Computed values

compound & system & theory & remark & result \\
\hline
CHCHO* dissociation into HCO* and CH* on Mo(110) & - & harmonic transition-state theory on RPBE//rev-vdW-DF2 & - & log10 of the forward rate constant in s⁻¹ at 200 °C 6.1; log10 of the forward rate constant in s⁻¹ at 300 °C 7.3; log10 of the forward rate constant in s⁻¹ at 400 °C 8.1; log10 of the reverse rate coefficient in s⁻¹ per surface site at 300 °C, for unit coverages of the reacting species 1.6 \\
elementary step *BOC(CH$_{3}$)(CHC(CH$_{3}$)(O)) → *acac + *B over Ru(10$\bar{1}$1) & acac: acetylacetonate & harmonic transition-state theory on r²SCAN+rVV10//rev-vdW-DF2 & the same calculation in rev-vdW-DF2 missed its lab check on barriers; the barrier may be too low, as DFT didn't follow the whole path & log10 of the forward rate constant in s⁻¹ at 200 °C 2.6; log10 of the forward rate constant in s⁻¹ at 300 °C 4.4; log10 of the forward rate constant in s⁻¹ at 400 °C 5.6; log10 of the reverse rate coefficient in s⁻¹ per surface site at 300 °C, for unit coverages of the reacting species 2.2 \\
reaction AlH2(Me-amd)* → AlH2* + Me-amd* on Al-terminated RuAl(100) & Me-amd: N,N'-dimethylacetamidinate & harmonic transition-state theory on RPBE//rev-vdW-DF2 & the saddle is mainly another motion than the bond's breaking & log10 of the forward rate constant in s⁻¹ at 200 °C 5.9; log10 of the forward rate constant in s⁻¹ at 300 °C 7.1; log10 of the forward rate constant in s⁻¹ at 400 °C 7.9; log10 of the reverse rate coefficient in s⁻¹ per surface site at 300 °C, for unit coverages of the reacting species 5.5; log10 of the reactive sticking probability at 300 °C -2.0 \\
the reaction CCHCHC(CH)CHC* + O* → CCHCHC(C)CHC* + OH* on Rh(111) & - & harmonic transition-state theory on RPBE//rev-vdW-DF2 & - & log10 of the forward reaction rate per site in s⁻¹ at unit coverages and 200 °C 1.5; log10 of the forward reaction rate per site in s⁻¹ at unit coverages and 300 °C 3.6; log10 of the forward reaction rate per site in s⁻¹ at unit coverages and 400 °C 5.2; log10 of the reverse rate coefficient in s⁻¹ per surface site at 300 °C, for unit coverages of the reacting species 2.8 \\
reaction Ti(C6H6)2* → Ti(C6H6)* + C6H6* on Si-terminated C54-TiSi2(111) precovered with 17.6 Si per nm² & A = 1.82 nm² & harmonic transition-state theory on r²SCAN+rVV10//rev-vdW-DF2 & the same calculation in rev-vdW-DF2 missed its lab check on clean surfaces' barriers; the layer is metastable; DFT didn't follow the whole path & log10 of the forward rate constant in s⁻¹ at 200 °C 6.1; log10 of the forward rate constant in s⁻¹ at 300 °C 7.5; log10 of the forward rate constant in s⁻¹ at 400 °C 8.5; log10 of the reactive sticking probability at 300 °C 0.0 \\
cleavage of hydrogen from surface-bound CH$_{3}$N(CH$_{3}$)CH$_{2}$CH$_{2}$NCH$_{3}$, with CH$_{3}$N(CH$_{3}$)CH$_{2}$CHNCH$_{3}$ and H both staying adsorbed, on CoSi$_{2}$(111) terminated by silicon & - & harmonic transition-state theory on RPBE//rev-vdW-DF2 & - & log10 of the forward rate constant in s⁻¹ at 200 °C 4.4; log10 of the forward rate constant in s⁻¹ at 300 °C 6.0; log10 of the forward rate constant in s⁻¹ at 400 °C 7.2; log10 of the reverse rate coefficient in s⁻¹ per surface site at 300 °C, for unit coverages of the reacting species 6.0 \\
Al(N(CH$_{3}$)$_{3}$)* dissociating to Al* + N(CH$_{3}$)$_{3}$* on Al$_{3}$Sc(111) terminated by both Al and Sc & - & harmonic transition-state theory on r²SCAN+rVV10//rev-vdW-DF2 & the same calculation in rev-vdW-DF2 missed its lab check on barriers & log10 of the forward rate constant in s⁻¹ at 200 °C 5.1; log10 of the forward rate constant in s⁻¹ at 300 °C 6.6; log10 of the forward rate constant in s⁻¹ at 400 °C 7.7; log10 of the reverse rate coefficient in s⁻¹ per surface site at 300 °C, for unit coverages of the reacting species 7.9 \\
TiSi(210) surface step from SiH$_{4}$* + Br* to SiH$_{3}$* + HBr* (reaction on the Si-terminated slab, bulk cell b < c < a) & - & harmonic transition-state theory on r²SCAN+rVV10//rev-vdW-DF2 & the same calculation in rev-vdW-DF2 missed its lab check on barriers; only an estimate, as no saddle converged & log10 of the forward reaction rate per site in s⁻¹ at unit coverages and 200 °C -1.6; log10 of the forward reaction rate per site in s⁻¹ at unit coverages and 300 °C 1.2; log10 of the forward reaction rate per site in s⁻¹ at unit coverages and 400 °C 3.1; log10 of the reverse rate coefficient in s⁻¹ per surface site at 300 °C, for unit coverages of the reacting species 11.0 \\